Calculated properties

| Formula | Symmetry | Case | observed | Theory | Remark | Result |
|---|---|---|---|---|---|---|
| t-elemental selenium | - | - | electron mobility = 2 cm²/(V s) (293 K), hole mobility = 5 cm²/(V s) (trigonal, approximate value) | PBEsol on HSE06 bands + spin-orbit coupling | - | mean mobility of electrons over crystal directions at 300 K 292.9 cm²/Vs; in-plane (basal) electron mobility at 300 K 194.4 cm²/Vs; electron mobility along the c axis at 300 K 490.1 cm²/Vs; average electron mobility in the strained plane at 300 K 194.4 cm²/Vs; electron mobility perpendicular to the strained plane at 300 K 490.1 cm²/Vs; direction-averaged hole drift mobility at 300 K 47.62 cm²/Vs |
| ordered Hf₀.₅Zr₀.₅O₂ | Pc | biaxially strained by +0.5% in the (001) plane | - | PBEsol | without LO-TO splitting | maximum zone-center phonon frequency (no LO-TO splitting) 713 cm-1 |
| ordered Ga₀.₇₅Al₀.₂₅P₀.₅Sb₀.₅ | Pmm2 | - | - | LDA | doubtful: the gap is so narrow that the bands may be inverted | hole eff. mass (directional harmonic avg.) 0.112 m0 |
| SrZn₅ | P6/mmm | - | - | PET-OMat-S (machine-learned potential) | - | lowest zone-center optical phonon frequency (negative if imaginary) 76.98 cm-1 |
| CaRh₂GaSi | I4mm | under an applied pressure of 5 GPa | - | r2SCAN | - | lowest zone-center optical phonon frequency (negative if imaginary) 162.7 cm-1 |
| Ba2Y2LiAg3 | I4mm | -1.5% uniaxial strain along [001], other dimensions held | - | r2SCAN | without LO-TO splitting | maximum zone-center phonon frequency (no LO-TO splitting) 298 cm-1 |
| EuSb₂O₄I | P4/mmm | - | - | MACE-MPA-0 (machine-learned potential) | - | V/N 18.2 Å^3/atom |
| LiRhS₂ | P3̄m1 | - | - | PBEsol | - | bulk modulus K 75 GPa |